Computed values

amorphous InGaZnO_x (In/Ga/Zn molar ratio 3/1/1), O atom (bonded to 3 In and 2 Zn; to 3 In and 1 Zn without the defect; 2.79 Å from the defect) at an O vacancy holding two H (charge 0; as two H on metals; the missing O was bonded to 3 In and 1 Zn; nearest metals In at 2.1 Å, In at 2.1 Å, Zn at 2.3 Å, In at 2.5 Å and Zn at 2.9 Å) | r²SCAN (remark: not checked against measurements; a learned potential made the glass; with the core hole its sign may differ) | initial-state O 1s binding energy relative to the average for oxygen in the defect-free film 0.24 eV | ΔEB(O 1s, initial state) with respect to the same site in the defect-free cell 0.08 eV
(Ca, Ge) co-doped layered hexagonal AlN with 16.7% Ca and 16.7% Ge on the cation sites, layers held flat, no applied stress, one SQS realization with cell contents Al₃₂Ca₈Ge₈N₄₈ | LDA (remark: not checked against measurements) | lattice constant a 3.385 angstrom | c-axis length 4.288 angstrom
an N vacancy with added 2 H near the interface of SiO2 on GaN(1-100), 0.5 Å into the GaN from interface 1 | HSE (remark: one site in one model; the passivant doesn't stay bonded at the defect; the defect moves or rebonds away from this site; its depth differs with its charge) | net spin moment of the cell at charge +5 0.00 Bohr magnetons
protonolysis reaction GeCl₄(g) + (CH₃)₂NNH₂(g) → GeCl₃NHN(CH₃)₂(g) + HCl(g) | ωB97M-V//ωB97X-D3(BJ) | Eckart tunneling correction factor for the highest transition state at 100 °C 1 | Eckart tunneling correction factor for the highest transition state at 200 °C 1 | Eckart tunneling correction factor for the highest transition state at 300 °C 1 | Eckart tunneling correction factor for the highest transition state at 400 °C 1
bare β-Ga2O3(010), surface Ga atom (bonded to H and 3 O; 0.2 Å below the adsorbate-free surface's top heavy atom) beside reacted B2H6 (split into B2H5 (on O) and H (on Ga)), coverage 0.73 per nm² | r2SCAN on r2SCAN+rVV10 geometries (remark: the surface is metastable, as it has a lower form; other products may be lower) | ground-state partial charge on Ga from Bader analysis 1.61 e | Bader charge on Ga in the core-hole state, including the charge of the hole 1.99 e
Ti5Si3 (P63/mcm), dissolved Ir, rich limits set by the pure elements or spontaneous vacancies, ignoring other compounds | r²SCAN (remark: not checked against measurements; this route is in doubt) | Ti-rich equilibrium activation enthalpy of interstitial diffusion, with its most stable site as the zero of energy 2.33 eV | Si-rich equilibrium activation enthalpy of interstitial diffusion, with its most stable site as the zero of energy 2.27 eV
wurtzite gallium mononitride (P6₃mc), P_N-Hᵢ complex, total spin moment of 1 μB in the 0 charge state and 0 μB in the -1 charge state, with a metastable structure in the -1 charge state | r²SCAN (remark: one charge is never the lowest (negative U); such values missed their lab check) | ΔE_rel at q = 0, initial geometry q = -1 0.91 eV | Huang–Rhys factor S for relaxation in charge state 0 from the geometry of charge state -1 21 | effective phonon energy at charge 0, 0/-1 configuration coordinate 39 meV | ΔE_rel at q = -1, initial geometry q = 0 1.26 eV | Huang–Rhys factor S for relaxation in charge state -1 from the geometry of charge state 0 24 | effective phonon energy at charge -1, 0/-1 configuration coordinate 51 meV
charge-compensated Nd-doped tetragonal HfO₂ (P42/nmc) with Nd on 6.25% of cation sites and vacancies on 1.56% of O sites, polar-phase (111) in-plane lattice, ε∥ = +2%, this phase in its lowest-energy epitaxial orientation, single quasirandom Hf₃₀Nd₂O₆₃ supercell | HSE06 on r2SCAN+rVV10 geometries (remark: the same calculation in r2SCAN+rVV10 missed its lab check; the tetragonal cell is distorted, and is tetragonal only on average) | total energy relative to the ferroelectric orthorhombic (Pca2_1) film 9.7 meV per formula unit
dissociation step *CHCCHCO → *CHCCH + *CO on the (100) facet of Rh | rev-vdW-DF2 (remark: not checked against measurements) | surface reaction energy ΔE, each adsorbate in its own cell -0.61 eV
β-Si₃N₄(0001) (clean, reconstructed surface), one impact of a neutral 50 eV Ar atom, normal incidence, aimed 0.1 Å from the highest atom (N), path passing 0.10 Å from N at the top and 1.47 Å from Si 0.6 Å below the top, slab at 0 K, depth below the host's highest atom (negative above) | r2SCAN molecular dynamics (remark: the slab is thin for this impact; one trajectory, not a mean) | depth of the projectile at t = 0.8 fs -3.37 angstrom | depth of the projectile at t = 5 fs -2.72 angstrom | depth of the projectile at t = 9.2 fs -2.08 angstrom | depth of the projectile at t = 13.5 fs -1.45 angstrom | depth of the projectile at t = 19.1 fs -0.77 angstrom | depth of the projectile at t = 27.4 fs -0.14 angstrom
adsorbed titanium cluster of 6 atoms on single-layer MoTe₂, putative global minimum, unreacted with the surface | r2SCAN+rVV10 (remark: this method missed its lab check) | per-atom dissociation energy of the supported cluster into isolated adatoms 1.28 eV | energy to remove one atom from the cluster as an isolated adatom 1.83 eV | formation energy per atom relative to the bulk metal 1.78 eV | average binding energy per atom of the supported cluster, free-atom reference (positive = bound) 3.10 eV | reaction energy for dissociation into adsorbed fragments of 3 and 3 atoms 2.73 eV
clean Pt(111), surface Pt atom (bonded to 2 H and 9 Pt; 0.1 Å above the adsorbate-free surface's top heavy atom; one of 2 alike) beside reacted Si2H6 (split into 2 × SiH (on Pt) and 4 × H (on Pt)), surface concentration Γ = 0.94 nm⁻² | PBEsol ΔSCF on r2SCAN+rVV10 geometries (remark: its lab check passed, but had no case like this; other products may be lower) | Pt 4f7/2 binding energy (referenced to the Fermi level, calibrated to one measured line) 70.97 eV | XPS chemical shift of Pt 4f7/2 from the substrate component -0.09 eV
protonolysis reaction SnCl₂(g) + CH₃CH₂OH(g) → Sn(CH₃CH₂O)Cl(g) + HCl(g) | collision-limit rate theory on ωB97M-V//ωB97X-D3(BJ) (remark: this method missed its lab check on rates; no saddle was found, and the real rate may be far lower) | decadic logarithm of an upper limit on the probability that a collision results in reaction at 100 °C in the high-pressure limit -7.6 | decadic logarithm of an upper limit on the probability that a collision results in reaction at 200 °C in the high-pressure limit -6.3 | decadic logarithm of an upper limit on the probability that a collision results in reaction at 300 °C in the high-pressure limit -5.4 | decadic logarithm of an upper limit on the probability that a collision results in reaction at 400 °C in the high-pressure limit -4.8
α-cristobalite SiO2(101) with 4.9 single silanols per nm², band of the O-H stretch of OH bonded to Si (one mode per cell) at the reacting site after the step O-SiMe3* + AlCl3 → O-AlCl2* + SiMe3Cl (earlier: SiMe3(NMe2) binds at O-H and loses NMe2 as HNMe2), 1.6 nm² cell | r2SCAN+rVV10 (remark: the product may have lower forms) | mean bond length ⟨r⟩ of the stretching bonds 0.963 angstrom | bond-projected interatomic force constant in Cartesian coordinates 49.4 eV/Å²
thermal ALD of Mo on Mo(110) from MoOF4, then CH3CH2I, then H2, doses: 10 Pa for 2 s then 100 Pa for 10 s then 100 Pa for 10 s, with 5 s purges | a mean-field microkinetic model on rev-vdW-DF2 (worse than guessing on published processes) (remark: this model missed its lab check; saturation is unsure, as dense layers rebuild the surface; by-products leave only because the model's crowding weakens their binding; self-limited growth) | net Mo deposition per ALD cycle at 300 °C 0.21 atoms/nm²
single interstitial Al atom in a-Ge₂As₃Se₅, charge state q = +1, arithmetic mean over cells | PBEsol on r2SCAN geometries (remark: not checked against measurements; a learned potential made the glass; a saddle is unconfirmed; the guest binds to a flaw of the glass in some cells; a lower path may be missing) | migration barrier over 10 Å from the lowest-energy site 2.46 eV
Zn_Al defect near the interface between amorphous Al₂O₃ and the amorphous InGaZnO₄ beneath it, 1.3 Å into the amorphous Al2O3 from interface 2, at a site bonded to 4 O, Fermi level at the VBM of amorphous InGaZnO4, against hcp Zn and fcc Al | HISS (remark: one site in one model; a hybrid's energy for a metal is a doubtful reference; not checked against measurements) | ΔHf (q = 0) 6.47 eV | ΔHf (q = -1) 7.99 eV
Ge (germanium) (Fd3̄m), Ag interstitial at the perfect screw dislocation, Burgers vector 1/2⟨110⟩, line along ⟨110⟩, core structure: glide set, reconstructed with a double period, one defect per 16.1 Å of line | dielectric-dependent r2SCAN hybrid on r2SCAN geometries (remark: the same calculation in r2SCAN missed its lab check in Si; the clean core has a lower form, which was corrected for; an electronic state is unsure) | defect–dislocation binding energy for q = +1, positive for attraction 1.35 eV
amorphous In-Zn oxide (In:Zn = 1:2), O atom (bonded to 2 In and 2 Zn; 2.92 Å from the defect) at interstitial H (charge +1; as a hydroxyl; nearest metals Zn at 2.4 Å, Zn at 2.4 Å, Zn at 2.5 Å, Zn at 2.6 Å and In at 2.6 Å) | r²SCAN (remark: such values missed their lab check; a learned potential made the glass; the sign means little, as η is near 1) | ¹⁷O quadrupolar coupling constant C_Q -2.65 MHz | η (EFG) 0.93
an adlayer of dmap on Al-terminated NiAl(100), 1.0 nm² cell, dmap: 1-dimethylamino-2-propoxide | optB88-vdW//rev-vdW-DF2 (remark: not checked against measurements; a forced packing, past saturation) | average formation energy ΔE_form per adsorbed species at 5.0 adsorbates/nm², with gaseous CH₄, H₂O, NH₃ and H₂ as references 2.88 eV | average formation energy ΔE_form per adsorbed species at 6.0 adsorbates/nm², with gaseous CH₄, H₂O, NH₃ and H₂ as references 3.71 eV
monoclinic hafnium(IV) oxide (P2₁/c), F_O-Ti_Hf complex, charge 0, spin 1/2, on the O site with 3 Hf at a mean 2.08 Å, about C1 symmetry, nucleus: Ti with 6 O at 2.00 to 2.32 Å and 1 F at 2.21 Å, part of the defect and with the most spin | HSE (remark: transition-metal guests' couplings missed their lab check; much of the isotropic part may be the PAW potential's error; the orbital term is left out, and may be large) | smallest-magnitude principal value of the ⁴⁷Ti hyperfine tensor 26.6 MHz | ⁴⁷Ti principal hyperfine coupling constant (intermediate in magnitude) 31.3 MHz | principal titanium-47 hyperfine parameter of greatest magnitude 83.6 MHz | core contribution to A_iso(⁴⁷Ti) 62.3 MHz
wurtzite AlN (P63mc), Zr on Al's site next to Zr on Al's site, charge -2, atom: Zr with 5 N at 2.10 to 2.64 Å, part of the defect | HSE06 ΔSCF on r2SCAN geometries (remark: such values missed their lab check, which had only other elements; less sure, as charge may have moved towards the hole) | Zr 3d core-level shift with respect to Zr_Al in the +1 charge state -5.10 eV
amorphous InGaZnO_x (In/Ga/Zn molar ratio 1/4/1), O atom (of a hydroxyl; neighbours Ga at 1.87 Å (which has 4 O), In at 2.25 Å (6 O); H at 0.971 Å; 0.97 Å from the defect) at interstitial H (charge +1; as a hydroxyl; nearest metals Ga at 2.3 Å, In at 2.8 Å, Ga at 3.0 Å, Zn at 3.1 Å and Ga at 3.2 Å) | r2SCAN with a full core hole (remark: such values missed their lab check; a learned potential made the glass; includes a lasting rearrangement of the glass) | O K-edge onset energy relative to that of the same atom in the defect-free cell 2.20 eV | shift of the intensity-weighted mean energy of the O K-edge absorption vs. the same atom with the defect absent 0.39 eV
•Si≡Si3 defect near the HfSiO₄/Si(001) interface, 0.6 Å into the Si from interface 1, the upper (001) face of Si against HfSiO4, total charge 0, reaction: Si-H + HF → Si-F + H2 | HSE06 + transition-state theory with a kT/h prefactor (remark: one path at one site in one model; not checked against measurements) | log10 of the ZPE-corrected forward rate constant in s⁻¹ at 125 °C -3.9 | log10 of the ZPE-corrected forward rate constant in s⁻¹ at 400 °C 3.2 | log10 kr (s⁻¹, ZPE-corrected, T = 125 °C) -8.5 | log10 kr (s⁻¹, ZPE-corrected, T = 400 °C) 0.4
amorphous ternary oxide containing indium and gallium in a mole ratio of 2 to 1, In atom (with a share of the trapped electrons; neighbours O at 2.09, 2.11, 2.14 and 2.45 Å; nearest metal In at 2.81 Å; 3.11 Å from the defect) at interstitial H (charge -1; as a hydroxyl; nearest metals Ga at 2.4 Å, In at 2.6 Å, Ga at 2.8 Å, In at 3.0 Å and In at 3.1 Å) | r²SCAN (remark: such values missed their lab check, which had only other elements; a learned potential made the glass; metals trap two of the electrons, and in HSE06 such forms are almost never as stable as charge +1) | ¹¹⁵In C_Q -205 MHz | η (EFG) 0.75
aqueous conversion of [WO(C6H4O2)(OH)(H2O)2] (distorted octahedral, doublet, ligand bound by 2 phenolic O) to [WO(C6H4O2)(OH)(H2O)] (trigonal bipyramidal, doublet, ligand bound by 2 phenolic O), balanced by liquid water; ligand, in any protonation state: catecholate | r2SCAN-D4/SMD//B3LYP-D4 with no outer waters (remark: not checked against measurements) | standard Gibbs free energy change at 25 °C 3.2 kJ/mol
ZrB2 (P6/mmm), dissolved Au, rich limits set by the pure elements or spontaneous vacancies, ignoring other compounds | r²SCAN (remark: this method missed its lab check; may not be converged with the cell's size; this route is in doubt) | Zr-rich equilibrium activation enthalpy of diffusion via V_Zr, with its most stable site as the zero of energy 12.91 eV | equilibrium activation energy Q for diffusion via Zr vacancies in the B-rich limit, measured from its lowest-energy site 6.14 eV
elementary step SiH₂I₂* → SiHI₂* + H* on the Si termination of TaSi₂(101̄2) at 7.9 nm⁻² Br precoverage, in-plane cell area 1.53 nm² | optB88-vdW//rev-vdW-DF2 (remark: the same calculation in rev-vdW-DF2 missed its lab check on clean surfaces' barriers; the layer has a lower arrangement that the search missed; the surface itself rearranges; the layer rearranges into a higher form than its reference, and a lower one may exist; may include a further rebuilding of the surface; the barrier may be far too high, as the top wasn't joined to the reactant; no saddle, as the path falls straight to the products) | peak energy of the proposed reaction pathway with respect to the gaseous reactant 1.79 eV
amorphous In-Ga-Zn oxide (In:Ga:Zn = 2:3:1), In atom (bonded to 5 O; 3.11 Å from the defect) at interstitial H (charge +1; as a hydroxyl; nearest metals Ga at 2.3 Å, Ga at 2.6 Å, In at 2.6 Å, In at 3.0 Å and Ga at 3.0 Å) | LAK on r2SCAN geometries (remark: such values missed their lab check, which had only other elements; a learned potential made the glass) | ¹¹⁵In C_Q 163 MHz
Al-doped GaSb (F-43m, 5.5×10²⁰ cm⁻³, 3.12% of Ga sites substituted), non-SOC calculation, ordered array of charge-neutral dopants, undoped r2SCAN+rVV10 cell parameters | LAK on r2SCAN geometries (remark: not checked against measurements) | doping-induced shift of the lowest level of the split conduction band edge 0.021 eV | spectral weight of the lowest sublevel of the split CBM 91 % | doping-induced shift of the second-lowest level of the split conduction band edge 0.213 eV | unfolding weight of the second CBM sublevel in order of increasing energy 7 %
gaseous InMe3(NCMe), name: (acetonitrile)trimethylindium | binary-encounter-Bethe (BEB) theory on G0W0 levels//ωB97X-D3(BJ) (remark: not checked against measurements) | total ionisation cross section σ_ion for 70 eV electrons 21.9 Å² | total ionisation cross section σ_ion for 100 eV electrons 21.3 Å² | total ionisation cross section σ_ion for 200 eV electrons 17.0 Å² | total ionisation cross section σ_ion for 500 eV electrons 10.1 Å² | total ionisation cross section σ_ion for 1000 eV electrons 6.14 Å²
monoclinic zirconium(IV) oxide (P2₁/c), Cr_Zr, charge -2, spin 2, about C1 symmetry, nucleus: O with 1 Cr at 2.00 Å and 2 Zr at 2.00 to 2.10 Å, 2.0 Å from the atom with the most spin | HSE | local p-channel spin population (PAW-sphere projection) -0.008 electrons